First-principles data

According to r2SCAN molecular dynamics, the recoil ejection of F from the surface of fluorine-terminated silicon (100) in the 2×1 reconstruction (one F at each end of every dimer) (kick 50° from the outward normal at a random open azimuth to the F atom, which has 1 F-Si bond to the surface and is outermost, 1.18 nm² cell at 0 K, one trajectory after a recoil of 9.212 eV) has a fluorine height increase Δh at 9.76 fs of 0.54 Å, a fluorine height increase Δh at 22.88 fs of 1.02 Å, a fluorine height increase Δh at 44.21 fs of 1.53 Å, a fluorine height increase Δh at 64.37 fs of 2.04 Å and a fluorine height increase Δh at 83.08 fs of 2.51 Å.
At the HSE06 on r2SCAN+rVV10 geometries level, a free-standing (-101) film of 8 cation layers cut from monoclinic (P21/c) ZrO2 (at -3% biaxial strain, bare) (remark: this method missed its lab check; the k-mesh can miss a band edge) shows an ionisation energy I from bulk Ev (mean of top and bottom faces) of 7.51 eV.
According to r2SCAN, dissolved Co in Os (space group P63/mmc) (remark: this method missed its lab check on differences between solutes) has an equilibrium activation energy for diffusion by the vacancy mechanism, relative to its most stable site of 5.98 eV.
According to ωB97M-V/SMD//B3LYP-D4 with 12 explicit outer waters, the acid ionization [HfCl2(OH)2(H2O)2](aq) ⇌ H⁺(aq) + [HfCl2(OH)3(H2O)]⁻(aq) (remark: this method missed its lab check; the method's mean absolute error on like measurements is 1.6 log units) has a negative base-10 logarithm of the acid dissociation constant at 25 °C of 3.9 and a standard Gibbs free energy of reaction at 25 °C of 22.2 kJ/mol.
According to r2SCAN+rVV10//rev-vdW-DF2, the SiF3CH3* fragmentation step giving CH3* + SiF3* on an W(110) slab (remark: not checked against measurements) has a reaction energy E_rxn, non-interacting separate adsorbates of -1.38 eV.
According to RPBE//rev-vdW-DF2, triclinic tungstia (remark: not checked against measurements; has imaginary modes) has an E_f of -2.01 eV atom⁻¹. When it is measured, the formation enthalpy is -843 kJ/mol (triclinic).
At the a collision-limit estimate on ωB97M(2)//PBE0-D3(BJ) level, the gas-phase reaction HfCl4(OMe2) → HfCl4 + Me2O (remark: not checked against measurements) shows an upper-limit estimate of log10(k∞ / s⁻¹) at T = 200 °C of 9.2, an upper-limit estimate of log10(k∞ / s⁻¹) at T = 300 °C of 10.7 and an upper-limit estimate of log10(k∞ / s⁻¹) at T = 400 °C of 11.7.
At the r2SCAN level, TiN (titanium(III) nitride) (space group Fm-3m) (shear plane (110), shear direction [001], remaining stresses zero) shows a strain perpendicular to the slip plane at a shear strain of 1.4% of 0.0 %, a strain perpendicular to the slip plane at a shear strain of 3.5% of 0.0 %, a strain perpendicular to the slip plane at a shear strain of 7% of -0.1 %, a strain perpendicular to the slip plane at a shear strain of 10.5% of -0.2 %, a strain perpendicular to the slip plane at a shear strain of 14% of -0.3 % and a strain perpendicular to the slip plane at a shear strain of 17.5% of -0.4 %.
According to rev-vdW-DF2, the elementary step SiCl4* + * → SiCl3* + Cl* on Mo5Si3(110) with Si termination has a r(Si···Cl) of the scissile bond in the transition structure of 2.23 Å, a TS imaginary mode frequency with a frozen slab (absolute value) of 80 cm^-1, a net Bader charge of the adsorbate at the transition state of -0.29 e and a ZPE(TS) − ZPE(reactant state) of -0.02 eV.
According to rev-vdW-DF2, CH3NCH2 adsorbed on Si-terminated TiSi2(111) (Strukturbericht C54) (remark: this method missed its lab check) has an adsorption energy, with more negative values meaning stronger binding of -1.76 eV and a formation energy referenced to gas-phase CH4, NH3 and H2 of 1.34 eV.
According to PBEsol + non-self-consistent spin-orbit coupling on rescaled r2SCAN geometries, a free-standing 2.29 nm thick (110) film of Rh (space group Fm-3m) (17 atomic layers, 300 K, current along [001]) (remark: not checked against measurements; functionals differ widely on its moments) has a Sharvin conductance per unit width of 39.5 G₀/nm, a ballistic conductance per unit area of 1.35 ×10¹⁵ S/m², a specific ballistic conductance (G/A) divided by its bulk value of 0.574 and a CRTA conductivity divided by the bulk value at identical τ of 0.326.
According to PBE0-D3(BJ)//ωB97X-D3(BJ), the gas-phase dissociative ionization e⁻ + GeCl(OEt) → GeCl + OEt⁺ (rearranged) + 2 e⁻ (remark: not checked against measurements) has a thermochemical threshold at 0 K of 10.14 eV.
At the r2SCAN with HSE06 band edges level, a Hf-for-Si substitution in beta-trisilicon tetranitride (space group P63/m) (dopant-favourable growth limit, (Δμ_Hf, Δμ_Si) = (-2.99, -1.6) eV with respect to the elements) (remark: an unsure finite-size correction; not checked against measurements) shows a formation energy (charge -3, Fermi level at VBM) of 17.99 eV and a formation energy (charge -4, Fermi level at VBM) of 22.97 eV.
At the RPBE//r2SCAN+rVV10 level, the reaction In(CH3)3(g) → In(CH3)2* + CH3* (dissociative adsorption; In(CH3)2 goes to the As atom and CH3 to the Ga atom) at the two atoms of one dimer (bare Ga and bare As) on clean GaAs(001)-c(4×4)α surface (middle dimer in its block, cell area 1.28 nm²) (remark: not checked against measurements) shows an energy change on going from the separated reactants to the product of -0.67 eV.
At the r2SCAN with HSE06 band edges level, a Na-for-Ga substitution in α-gallium sesquioxide (space group R-3c) (dopant-favourable growth limit, (Δμ_Na, Δμ_Ga) = (-2.51, -3.53) eV with respect to the elements) (remark: not checked against measurements) shows a formation energy (charge +2, Fermi level at VBM) of 3.65 eV, a formation energy (charge 0, Fermi level at VBM) of 4.96 eV, a formation energy (charge -2, Fermi level at VBM) of 7.31 eV and a defect formation enthalpy with the Fermi energy at midgap of 2.67 eV.
According to RPBE//rev-vdW-DF2, the reaction 3 Mo(CO)6(g) + SiCl4(g) + 2 H2(g) → Mo3Si(s) + 18 CO(g) + 4 HCl(g) (remark: this method missed its lab check, putting depositions too far uphill) has an electronic energy of reaction of 15.15 eV, a thermodynamic driving force as ΔG of reaction at 200 °C, each gas at 1 bar of 3.10 eV, a thermodynamic driving force as ΔG of reaction at 300 °C, each gas at 1 bar of 0.80 eV and a thermodynamic driving force as ΔG of reaction at 400 °C, each gas at 1 bar of -1.47 eV.
According to r2SCAN-D4//ωB97X-D3(BJ), the gas-phase dissociative ionization e⁻ + RuEt(CO)2 → RuEt(CO) + CO⁺ + 2 e⁻ (remark: not checked against measurements) has a thermochemical threshold at 0 K of 15.98 eV.
According to r2SCAN, a Zn atom (bonded to 4 O; 3.67 Å from the defect) at an O vacancy holding one H (charge +1; as H on metal; the missing O was bonded to 3 In; nearest metals In at 2.1 Å, In at 2.2 Å, In at 2.6 Å, Zn at 3.3 Å and Zn at 3.5 Å) in amorphous mixed oxide of indium, gallium and zinc in the atomic proportions 3:1:2 (remark: such values missed their lab check; a learned potential made the glass) has a ⁶⁷Zn quadrupolar coupling constant C_Q of -21.1 MHz and an EFG tensor asymmetry of 0.74.
At the HSE06-D3(BJ)//r2SCAN+rVV10 level, the reaction Hf* + Cl* + CH3OH(g) → Hf(OCH3)* + HCl(g) at a top Hf atom (originally bonded to 4 O and 3 Cl) on Cl-terminated (-111) surface of monoclinic HfO2 with 9.2 Cl atoms per nm² (1.31 nm^2 surface supercell) (remark: not checked against measurements; includes the strain of a crowded layer; may include a rearrangement of the surface) shows a ligand uptake energy (negative = exothermic) of -0.42 eV.
According to HSE06 on r2SCAN+rVV10 geometries, a suspended 6-cation-layer-thick TiO2 membrane cut parallel to the (112) plane of anatase (I41/amd) (1 NH3 adsorbed on each surface per 29 Å² cell) (remark: not checked against measurements; these methods wrongly put other TiO2 phases below rutile) has a total energy referenced to the bulk P42/mnm rutile phase and isolated NH3 molecules (T = 0 K) of -16.0 meV per cation and an E_rel of the parent bulk (ref. bulk rutile, P42/mnm) of -91.7 meV per cation.
According to rev-vdW-DF2, a 3-layer stack of InSe in AbbA BccB AbbA stacking (sites lettered from the bottom, anions in capitals, in an applied vertical field D/ε0, positive upward, atoms held fixed, steps are vacuum above minus below, without the applied field's own drop) (remark: not checked against measurements) has a potential step under an external out-of-plane electric field of -2 V/nm of -4482.0 mV, a potential step under an external out-of-plane electric field of -1 V/nm of -2240.1 mV, a potential step under an external out-of-plane electric field of -0.4 V/nm of -896.0 mV, a potential step under an external out-of-plane electric field of 0 V/nm of 0.0 mV, a potential step under an external out-of-plane electric field of 0.4 V/nm of 896.0 mV and a potential step under an external out-of-plane electric field of 1 V/nm of 2240.0 mV.
At the optB88-vdW//rev-vdW-DF2 level, SiBrCH3 on Si-terminated TaSi2(10-12) (remark: the same calculation in rev-vdW-DF2 missed its lab check) shows a formation energy relative to CH4(g), SiH4(g), HBr(g) and H2(g) of -1.26 eV.
According to ωB97M-V//ωB97X-D3(BJ), gaseous CuCp2 (name: bis(cyclopentadienyl)copper) (remark: spin-contaminated) has a C 2p component of the MO emptied upon vertical ionization of 79 %, a Cu 3d component of the MO emptied upon vertical ionization of 20 % and a root-mean-square radius of the orbital emptied on vertical ionisation of 2.2 Å.
At the B2GP-PLYP-D3(BJ)//ωB97X-D3(BJ) level, the gas-phase dissociative electron attachment e⁻ + HfCl(NMe2)3 → Hf(NMe2)3 + Cl⁻ (remark: not checked against measurements) shows a thermochemical threshold at 0 K of 2.21 eV.
At the scalar-relativistic LDA level, a neutral In atom interacting with a neutral Bi atom in vacuum (lowest-energy state found, zero impact parameter, as a function of c.m. collision energy) (remark: not checked against measurements) shows a distance of closest approach r0 at E = 300 eV of 1.035 Å, a distance of closest approach r0 at E = 1000 eV of 0.776 Å and a distance of closest approach r0 at E = 3000 eV of 0.570 Å.
At the PBEsol on rescaled r2SCAN geometries level, a substrate-free layer, 0.75 nm thick, parallel to the (110) plane of CoSi2 (cobalt disilicide) (space group Fm-3m) (thickness: 4 atomic layers, adsorbate: F (ordered, top side only), coverage: 5 atoms/nm²) (remark: not checked against measurements) shows an adsorption energy per F atom relative to ½ F2 (negative = bound, no ZPE) of -3.74 eV.
According to ωB97M-V//PBE0-D3(BJ) in PySCF, the gas-phase reaction VOCl3 + HF → VOFCl2 + HCl (remark: not checked against measurements; the barrier from the reactants' complex may be much higher) has a HTS − ΣH(separated reactants) at 298 K, one step of 45.3 kJ/mol.
At the r2SCAN+rVV10 level, the reaction GeH4(g) → GeH3* + H* (dissociative adsorption; GeH3 goes to the Ge atom and H to the Si atom) at the two atoms of one dimer (bare Ge and bare Si) on clean Ge(001)-2×1 (2.56 nm² cell) (remark: this method missed its lab check on barriers) shows an Ea (relative to the adsorbed state) of 0.45 eV, a transition state energy with respect to the isolated reactants of 0.00 eV, an Ea,rev of 1.97 eV and an effective energy barrier (largest climb from any state to any later state on the path) of 0.45 eV.
According to HSE06, near-interfacial V_O (H added) in Si4O5N2/Si(001) (distance from interface 1 into the amorphous Si4O5N2: 0.3 Å) (remark: one site in one model; shallow levels aren't counted; its depth differs with its charge) has a charge state of lowest formation energy with EF at the silicon valence band edge of 1 e and an equilibrium charge state at EF = EC in Si of -1 e.
According to HISS, a complex of Zn on the Ga site and a H interstitial defect in InGaZnO4 (indium gallium zinc oxide) (space group P2/m) (cation-ordered cell, M = 1 μB at charge +1, M = 0 μB at charge 0) (remark: such barriers missed their lab check, and real ones can be far lower) has an Eb,n (classical, CC diagram, q = +1 before capture) of 0.79 eV.
According to rev-vdW-DF2//r2SCAN+rVV10, the reaction OH* + BuSH → SBu* + H2O (BuSH = butanethiol) on hydroxylated rutile SnO2(110), with 4.7 terminal OH and 4.7 bridging OH per nm² (simulation cell cross-section 1.29 nm²) (remark: not checked against measurements; sensitive to the slab's thickness) has a reaction energy to the adsorbed products, relative to the separated reactants of -0.67 eV, a reaction energy from the separated reactants to the separated products of -0.15 eV and a byproduct desorption energy, E_des of 0.52 eV.
At the ωB97M-V//ωB97X-D3(BJ) level, the gas-phase dissociation SiH3(NHtBu)⁺ → SiH3 + NHtBu⁺ (rearranged) (remark: not checked against measurements) shows a reaction energy for dissociation at 0 K of 0.73 eV.